Simulation summary

An In atom (bonded to 5 O; 2.84 Å from the defect) at an O vacancy holding one H (charge +1; as H on metal; the missing O was bonded to 1 In and 3 Zn; nearest metals Zn at 1.7 Å, Zn at 2.0 Å, Zn at 2.3 Å, In at 2.8 Å and In at 3.1 Å) in amorphous indium zinc oxide with an atomic In:Zn ratio of 1:2 was studied in r²SCAN (remark: not checked against measurements; a learned potential made the glass; includes a lasting rearrangement of the glass; without the cell's charged background, about 0.2 eV higher per unit of positive charge; with the core hole its sign may differ), where its initial-state In 1s binding-energy shift (relative to its element's mean in the defect-free film) equals 0.18 eV and its initial-state In 1s binding-energy shift (relative to the same atom without the defect) equals -0.08 eV.